Simulation summary

When Zn2GeSiAs4 (#1) is calculated with r2SCAN, the density is 4.976 g/cm³, the average nearest-neighbor distance ⟨dNN⟩ is 2.377 Å, the cell length a is 6.868 Å, the cell parameter along the b axis is 6.878 Å, the c-axis length is 7.959 Å and the average nearest-neighbor distance at the 4-coordinate Zn site is 2.431 Å.
We ran r2SCAN on Sc7BiO4Se8 (#107) and found that its density is 5.107 g/cm³, its average nearest-neighbor distance ⟨dNN⟩ is 2.385 Å, its cell length a is 5.359 Å, its c-axis length is 27.61 Å and its average distance from the Se site to the atoms in its nearest-neighbour shell is 2.720 Å.
When Zn3SnO (#221) is calculated with PBEsol, the density is 7.068 g/cm³, the average nearest-neighbor distance ⟨dNN⟩ is 2.311 Å, the cell length a is 4.268 Å and the average nearest-neighbor distance at the 2-coordinate Zn site is 2.134 Å.
We ran r2SCAN on cobalt disilicide (CoSi2) (#58) and found that its density is 4.857 g/cm³, its average nearest-neighbor distance ⟨dNN⟩ is 2.273 Å, its cell length a is 5.394 Å, its cell parameter along the b axis is 5.602 Å, its c-axis length is 2.605 Å and its shortest interatomic distance involving Co is 2.273 Å. Measurements on CoSi2 (cubic, Fm-3m) find a density of 4.94 g/cm³ (theoretical density).
We ran r2SCAN+D3(BJ) on WMo3S7Se (P3m1) and found that its density is 5.890 g/cm³, its average nearest-neighbor distance ⟨dNN⟩ is 2.412 Å, its cell length a is 3.184 Å, its c-axis length is 24.89 Å and its average nearest-neighbor distance at the 6-coordinate W site is 2.408 Å.
We ran PBEsol on lithium persulfide (LiS) (#194) and found that its density is 2.046 g/cm³, its average nearest-neighbor distance ⟨dNN⟩ is 2.358 Å, its cell length a is 3.939 Å, its c-axis length is 9.423 Å and its average distance from the S site to the atoms in its nearest-neighbour shell is 2.154 Å.
We ran r2SCAN on Au2CdGeTe4 (I-42m) and found that its density is 7.154 g/cm³, its average nearest-neighbor distance ⟨dNN⟩ is 2.697 Å, its cell length a is 6.371 Å, its c-axis length is 12.46 Å and its average nearest-neighbor distance at the 4-coordinate Au site is 2.719 Å.
When MoCo3B2 (#191) is calculated with r2SCAN (remark: doubtful: a missing or small moment may come from starting with too little spin, or none), the density is 8.622 g/cm³, the average nearest-neighbor distance ⟨dNN⟩ is 2.124 Å, the cell length a is 4.724 Å, the c-axis length is 2.934 Å and the average nearest-neighbor distance at the 20-coordinate Mo site is 2.780 Å.